r2SCAN meta-GGA predicts that Cu4 Fe2 S3 Se1 (Cm, No. 8) has an average Cu-site bond length (10 nearest neighbors) of 2.658 Å.